DFT results

## α-Al2O3 in R-3c, H on O's site, charge -2, 1 unpaired electron, H relaxed off the site, like an interstitial beside a vacancy
HSE results
shortest H–Al distance among the neighbors of H and of its initial site: 1.62 Å
H–Al stretching force constant for the nearest Al among the neighbors of H and of its initial site: 8.5 eV/Å²
H–Al distance for the 2nd nearest Al atom among the neighbors of H and of its initial site: 1.70 Å
k_stretch(H–Al) for the 2nd nearest Al neighbouring H or its starting site: 4.4 eV/Å²
shortest H–O distance among the neighbors of H and of its initial site: 2.10 Å
H–O stretching force constant for the nearest O among the neighbors of H and of its initial site: 3.9 eV/Å²